Calculated properties

Compound & Case & Functional & Remark & Li–C stretching force constant for the 3 nearest C atoms among the neighbors of Li and of its initial site [eV/Å²] & Radial force constant for the shortest Li–Si contact (counting Si atoms neighbouring Li or its unrelaxed site) [eV/Å²] & Li–Si stretching force constant for the 2nd to 3rd nearest Si atoms among the neighbors of Li and of its initial site [eV/Å²] & Li–Si stretching force constant for the 4th to 5th nearest Si among the neighbors of Li and of its initial site [eV/Å²] & Radial force constant for the 6th shortest Li–Si contact (counting Si atoms neighbouring Li or its unrelaxed site) [eV/Å²] & Radial force constant for the 7th shortest Li–Si contact (counting Si atoms neighbouring Li or its unrelaxed site) [eV/Å²] \\
\hline
β-SiC & point defect $\mathrm{Li_{C}}$, charge +1, 2 unpaired electrons, Li relaxed off the site, like an interstitial beside a vacancy & GGA-PBEsol & from a small supercell, whose images affect the defect strongly; rough, as an atom is too loosely held to be harmonic; sensitive to a small gap between the defect's levels & 3.7 & 5.0 & 4.6 & 3.3 & 3.3 & -0.1 \\